Calculated properties

Σ43 (335)[1-10] symmetric tilt grain boundary in CsCl-type RhAl; RPBE (remark: not checked against measurements); grain boundary energy: 1.239 J/m²